{"compound": "orthorhombic LiSbSeS", "space_group": "No. 62", "method": "r²SCAN+rVV10", "volume [Å^3/atom]": 23.5}
{"compound": "hexagonal NaTaW2N4", "space_group": "No. 194", "method": "r2SCAN meta-GGA", "ΔHf [eV per atom]": -0.83}
{"compound": "Lu2Ti3O7S2", "space_group": "Cmc21", "method": "HSE06 hybrid DFT", "ΔHf [eV per atom]": -3.02}
{"compound": "AuGaAl", "space_group": "F-43m", "system": "(331) surface", "method": "r2SCAN meta-GGA", "surface energy σ [J/m^2]": 1.07}
{"compound": "monoclinic LiZnGaSi3S3", "space_group": "No. 12", "method": "r²SCAN+rVV10", "volume [Å^3/atom]": 19.9}
{"compound": "cubic Li5Al3Se6I2", "space_group": "No. 217", "method": "r²SCAN+rVV10, with faces that a learned potential relaxed and DFT didn't", "E_form of a 5 nm particle from MLFF-relaxed slabs not re-relaxed in DFT [eV per atom]": -1.140}
{"compound": "tetragonal Sc11Mg4Hf5As20", "space_group": "No. 87", "method": "r2SCAN meta-GGA", "volume [Å^3/atom]": 20.4}
{"compound": "trigonal Fe2Co9Ru (20-21) surface", "space_group": "No. 164", "method": "r2SCAN meta-GGA", "work function φ [eV]": 5.07}